Task: estimate the mTASK result for YSc2In3Te6 [C2/m].
Answer: hole mass (harmonic mean over directions) 0.147 m_e